First-principles data

formula & symmetry & case & theory & result \\
\hline
4H-SiC & - & vacancy on the carbon sublattice paired with silicon-site vanadium, 4H polytype, charge -2, spin 1/2, on the hexagonal site of C and the quasi-cubic site of Si, about Cs symmetry, nucleus: Si with 3 C at 1.91 to 1.92 Å and 1 V at 2.49 Å, 2.49 Å from the atom with the most spin & HSE & net spin on the atom (in its Voronoi cell) -0.069 electrons; net s spin on the atom (in its PAW sphere) -0.015 electrons; net p spin on the atom (in its PAW sphere) -0.033 electrons; net d spin on the atom (in its PAW sphere) 0.002 electrons \\
c-Si & - & Cr$_{\mathrm{i}}$–Ga$_{\mathrm{Si}}$ center, charge +1, spin 2, about Cs symmetry, nucleus: Ga with 4 Si at 2.33 to 2.54 Å and 1 Cr at 2.46 Å, part of the defect, 2.46 Å from the atom with the most spin & r2SCAN on HSE06 geometries & net spin on the atom (in its Voronoi cell) -0.016 electrons \\
baddeleyite-type HfO$_{2}$ & - & Cu$_{\mathrm{i}}$–In$_{\mathrm{Hf}}$ center, charge +1, spin 1/2, about C1 symmetry, nucleus: Cu with 4 O at 1.90 to 1.93 Å, 1 In at 2.51 Å and 1 Hf at 2.58 Å, part of the defect and with the most spin & HSE & net spin on the atom (in its Voronoi cell) 0.650 electrons; net p spin on the atom (in its PAW sphere) -0.006 electrons; net d spin on the atom (in its PAW sphere) 0.670 electrons \\
HfZrO$_{4}$ & Pc & Mn$_{\mathrm{Hf}}$ center, polar orthorhombic phase, Hf and Zr in alternate (001) planes, charge 0, spin 3/2, about C1 symmetry, nucleus: Zr with 7 O at 2.03 to 2.31 Å, 3.38 Å from the atom with the most spin & r2SCAN on HSE06 geometries & net spin on the atom (in its Voronoi cell) 0.003 electrons \\